{"formula": "chalcopyrite BeGeN₂", "case": "+2.4% biaxial strain in the (001) plane", "xc": "r2SCAN", "cell parameter a [Å]": 4.283, "unit-cell parameter c [Å]": 8.276, "D_calc [g/cm^3]": 4.798, "average nearest-neighbour interatomic distance [Å]": 1.815, "minimum first-shell distance around N [Å]": 1.796, "maximum first-shell N–neighbour separation r_max [Å]": 1.873}
{"formula": "MgCd₃S₂Se₂", "sg": "R3m", "case": "-2% biaxial strain in the (0001) plane", "xc": "LDA", "volume per atom [Å3/atom]": 20}
{"formula": "ordered PbS₀.₈Te₀.₂", "sg": "R3̄m", "case": "+2% biaxial strain in the (11-20) plane, other dimensions held", "xc": "HSE06", "calculated Eg [eV]": 0.9}
{"formula": "MoAs₂", "sg": "C2/m", "case": "+4.5% shear strain between [001] and [010]", "xc": "PET-MAD-S 1.6 (machine-learned potential)", "lowest zone-center optical phonon frequency (negative if imaginary) [cm-1]": 134.0}
{"formula": "NiCu₃Al₄", "sg": "P4/mmm", "xc": "HSE06", "bulk modulus B0 [GPa]": 131}
{"formula": "Pt₅S₃Se₅Te₂", "sg": "P3m1", "case": "-1% biaxial strain in the (0001) plane", "xc": "r2SCAN+D3(BJ)", "volume per atom [Å3/atom]": 21}
{"formula": "Cs₃AgAuI", "sg": "I4/mmm", "xc": "r2SCAN", "average electronic part of the relative permittivity": 4.765, "static refractive index n(0) averaged over directions": 2.183}
{"formula": "AuC2N3", "sg": "Cmcm", "case": "+2.4% biaxial strain in the (001) plane, other dimensions held", "xc": "r2SCAN+D3(BJ)", "lowest zone-center optical phonon frequency (negative if imaginary) [cm-1]": 11.44}
{"formula": "Ni₅GeGa", "sg": "P4/mmm", "xc": "HSE06", "electronic density of states near the Fermi level (within about 0.2 eV) [states/eV per atom]": 0.509}
{"formula": "CsInRuH₆", "sg": "P312", "xc": "PBEsol", "calculated Eg [eV]": 2.2}
{"formula": "GaSbSeTe₂", "sg": "C2/m", "xc": "r2SCAN+D3(BJ)", "remark": "without LO-TO splitting", "top zone-centre optical mode [cm-1]": 261}
{"formula": "PtCuAl4", "sg": "R-3m", "xc": "r2SCAN", "cell parameter a [Å]": 4.112, "unit-cell parameter c [Å]": 20.25, "D_calc [g/cm^3]": 6.157, "average nearest-neighbour interatomic distance [Å]": 2.499}
{"formula": "Li2Cd2PBi", "sg": "R3m", "xc": "r2SCAN", "calculated Eg [eV]": 0.0}
{"formula": "CsRbTe", "sg": "P4₂/mmc", "xc": "PBEsol", "volume per atom [Å3/atom]": 54}
{"formula": "IrAgZn₄Si₂", "sg": "P6̄m2", "xc": "PET-OMAD-S (machine-learned potential)", "bulk modulus B0 [GPa]": 123}
{"formula": "Sr2SiO4", "sg": "I4/mmm", "xc": "RS-DDH", "calculated Eg [eV]": 6.6}